DFT results

formula; system; theory; theoretical largest energy gap near the Fermi level [eV]; theoretical energy of the lowest unoccupied state relative to the highest occupied state [eV]
wurtz-stannite Cu₂HgSiS₄; Mo_Si center, 1 in 4; EV93; 0.377; 0.377